{"compound": "orthorhombic CoGe₂", "space_group": "Cmce", "system": "shear strain of +5.4% between the [001] and [100] directions", "method": "AM05", "near-Fermi-level density of states (DOS, window half-width ≈ 0.4 eV) [states/eV per atom]": 0.468}
{"compound": "tetragonal ordered Ca₃Mg₁.₅Cd₀.₅Al", "space_group": "I4mm", "method": "r2SCAN", "near-Fermi-level density of states (DOS, window half-width ≈ 0.4 eV) [states/eV per atom]": 0.614, "highest phonon frequency at q = 0 for the cell used in the calculation [cm-1]": 220.7, "Ca₃Mg₂Al–Ca₃Cd₂Al mixing energy (P4/mmm endmembers as reference) [meV atom⁻¹]": 1.682}
{"compound": "cubic HfMn₄Zn", "space_group": "F4̄3m", "method": "vdW-DF2", "near-Fermi-level density of states (DOS, window half-width ≈ 0.4 eV) [states/eV per atom]": 1.434}
{"compound": "Zr3CoAu5Al3", "space_group": "Imm2", "method": "HSE06", "near-Fermi-level density of states (DOS, window half-width ≈ 0.4 eV) [states/eV per atom]": 0.262}
{"compound": "tetragonal Ni₂CuAuSn₈", "space_group": "I4/mmm", "method": "LDA (VWN)", "near-Fermi-level density of states (DOS, window half-width ≈ 0.4 eV) [states/eV per atom]": 0.446}
{"compound": "trigonal ordered TiMoS₂.₅Te₁.₅", "space_group": "P3m1", "system": "[11̄00] axis strained uniaxially by +2.25%", "method": "HSE12s", "near-Fermi-level density of states (DOS, window half-width ≈ 0.4 eV) [states/eV per atom]": 0.211}
{"compound": "tetragonal Mn₂NiGe", "space_group": "P4/mmm", "method": "PBEsol", "near-Fermi-level density of states (DOS, window half-width ≈ 0.4 eV) [states/eV per atom]": 0.874, "spin polarisation of the electronic states near the Fermi level [%]": -0.43, "largest atomic spin magnetic moment [Bohr magnetons]": 2.278}
{"compound": "rhombohedral PdCu₃", "space_group": "R3̄m", "method": "mBEEF", "near-Fermi-level density of states (DOS, window half-width ≈ 0.4 eV) [states/eV per atom]": 0.359}
{"compound": "LaCo2SbAs", "space_group": "Fmm2", "method": "r2SCAN", "near-Fermi-level density of states (DOS, window half-width ≈ 0.4 eV) [states/eV per atom]": 0.479, "spin polarisation of the electronic states near the Fermi level [%]": -8.12, "highest phonon frequency at q = 0 for the cell used in the calculation [cm-1]": 261.1, "largest atomic spin magnetic moment [Bohr magnetons]": 1.052, "LaCo₂As₂–LaCo₂Sb₂ mixing energy (I4/mmm endmembers as reference) [meV atom⁻¹]": 12.51}
{"compound": "Ag2InSn3", "space_group": "Fmm2", "method": "TPSS", "near-Fermi-level density of states (DOS, window half-width ≈ 0.4 eV) [states/eV per atom]": 0.405}
{"compound": "tetragonal NiPdSi₄", "space_group": "P4/mmm", "method": "LDA", "near-Fermi-level density of states (DOS, window half-width ≈ 0.4 eV) [states/eV per atom]": 0.302}
{"compound": "monoclinic Ti₂NbMo₃", "space_group": "Pm", "method": "rVV10", "near-Fermi-level density of states (DOS, window half-width ≈ 0.4 eV) [states/eV per atom]": 0.932}
{"compound": "triclinic WNb₄", "space_group": "P1̄", "method": "HSE06", "near-Fermi-level density of states (DOS, window half-width ≈ 0.4 eV) [states/eV per atom]": 0.970}
{"compound": "WC-type MoC", "method": "HSE06", "near-Fermi-level density of states (DOS, window half-width ≈ 0.4 eV) [states/eV per atom]": 0.158}
{"compound": "orthorhombic CaCu₂O₃", "space_group": "Pmmn", "method": "optB88-vdW", "near-Fermi-level density of states (DOS, window half-width ≈ 0.4 eV) [states/eV per atom]": 0.304}
{"compound": "BaTiRhP2", "space_group": "F222", "method": "LDA", "near-Fermi-level density of states (DOS, window half-width ≈ 0.4 eV) [states/eV per atom]": 0.489}
{"compound": "Ti6Ga2BC", "space_group": "C2/m", "method": "PBEsol", "near-Fermi-level density of states (DOS, window half-width ≈ 0.4 eV) [states/eV per atom]": 0.717, "Hill-averaged shear modulus G_H [GPa]": 100.0, "polycrystalline Young's modulus (Hill) [GPa]": 244.7, "highest phonon frequency at q = 0 for the cell used in the calculation [cm-1]": 634.9, "Ti₃GaC–Ti₃GaB mixing energy (Cmcm endmembers as reference) [meV atom⁻¹]": 3.295, "ν_H": 0.223}
{"compound": "trigonal Pd₃Cu₂Ag", "space_group": "P3̄m1", "method": "LDA", "near-Fermi-level density of states (DOS, window half-width ≈ 0.4 eV) [states/eV per atom]": 0.990, "highest phonon frequency at q = 0 for the cell used in the calculation [cm-1]": 251.3, "PdCu–PdAg mixing energy (Pm3̄m endmembers as reference) [meV atom⁻¹]": 39.64}
{"compound": "monoclinic ordered In₀.₅Ga₀.₅Y₂Sb₃", "space_group": "Cm", "method": "AM05", "near-Fermi-level density of states (DOS, window half-width ≈ 0.4 eV) [states/eV per atom]": 0.222}
{"compound": "Y6C2NO3", "space_group": "C2/m", "method": "HSE06", "near-Fermi-level density of states (DOS, window half-width ≈ 0.4 eV) [states/eV per atom]": 0.121}
{"compound": "orthorhombic Ta₂ZnAl", "space_group": "Amm2", "method": "AM05", "near-Fermi-level density of states (DOS, window half-width ≈ 0.4 eV) [states/eV per atom]": 0.470}
{"compound": "rhombohedral TiTa₃Nb₂N₆", "space_group": "R32", "method": "HSE03", "near-Fermi-level density of states (DOS, window half-width ≈ 0.4 eV) [states/eV per atom]": 0.238}
{"compound": "tetragonal Ta₄WRu", "space_group": "P4/mmm", "method": "r2SCAN+SOC", "near-Fermi-level density of states (DOS, window half-width ≈ 0.4 eV) [states/eV per atom]": 0.529}
{"compound": "trigonal PdTe₂", "space_group": "P3̄m1", "method": "PBEsol", "near-Fermi-level density of states (DOS, window half-width ≈ 0.4 eV) [states/eV per atom]": 0.484}